Computed values

Calculations on Sn replacing Au at the Σ7 (321)[-111] symmetrical tilt grain boundary in face-centred cubic Au (Sn boundary coverage Γ = 1/(0.32 nm²), extension normal to the boundary at 0 K with the in-plane lattice clamped, bicrystal with 44 sites, least width 5.1 Å and 12 Å between adjacent boundaries) with r2SCAN (remark: not checked against measurements) yield a change in the ideal tensile strength from the clean boundary's of -23.0 %.